Calculated properties

Calculations on a Mg dopant on a Si site in 4H-SiC (4H polytype, charge -2, C3v symmetry) with DFT-r2SCAN yield an interatomic distance d_Mg–C from the defect Mg, averaged over 4 adjacent C atoms of 2.082 Å and a total spin magnetic moment of 0 μ_B.